compound & case & functional & remark & vertical photoluminescence energy for electron capture at charge +2 [eV] \\
\hline
monoclinic hafnium(IV) oxide & Sr atom occupying a Hf lattice site (Sr$_{\mathrm{Hf}}$), total spin moment of 2 μB in the +2 charge state and 1 μB in the +1 charge state, with a metastable structure in the +1 charge state & HSE06 & such energies were too low in their lab check & 3.72 \\